formula, symmetry, case, theory, elastic Debye temperature [K]
AlGa2Sb3, Imm2, at 8 GPa, r²SCAN, 281.4
tetragonal B3AlP4, P-4m2, -, GGA-PBEsol, 842.3